{"formula": "HfZrTiS2Se4", "sg": "Cm", "xc": "rev-vdW-DF2", "remark": "doubtful: the cell and its end members may not have kept one structure", "enthalpy of mixing ΔH_mix from the C2/m end members Hf₂TiS₂Se₄ and Zr₂TiS₂Se₄ [meV/atom]": 0.264}